DFT results

1. shorted metal-ferroelectric-metal structure of Pca2_1 Hf₀.₅Zr₀.₅O₂(001) with Ti-terminated TiN(111) as top and bottom electrodes, 8 cation planes thick, ordered alloy, rock-salt TiN strained to fit the film, abrupt single-domain model, polarization counted from cubic fluorite, with Al in place of the metal of the electrode's first plane at its top interface, polarized toward the top interface: RPBE on r2SCAN+rVV10 geometries (remark: not checked against measurements; electrons in the film probably pin an interface's barrier; the film became distorted at an interface; the reference film became distorted at an interface) shift in the top-interface electron SBH from the unmodified interface's -0.10 eV
2. Si(111):Cl with a single Cl on every topmost Si atom, F atom (bonded to Si of the surface; F-surface Si 1.60 Å) of reacted ClF3 (split into Cl (on Si), 2 × F (on Si) and Cl2FSi (with Cl2Si from the slab, with no bond to the surface)), coverage 0.87 per nm²: HSE06 ΔSCF on r2SCAN+rVV10 geometries (remark: other products may be lower) F 1s binding energy (referenced to the vacuum level of the adsorbate-free surface, calibrated to one measured line) 690.85 eV